ordered Cs0.5K0.5ClF (I4mm), neutral Cs monovacancy (VCs), 30-atom cell by r²SCAN → avg. 1NN radial relaxation around the defect (+ outward, − inward) 0.203 angstrom, largest atomic shift in the host crystal 0.229 angstrom
Rb2LiCrI6(10-10) surface (P-3m1), 20.5 Å film by r²SCAN → specific surface energy 0.08 J/m2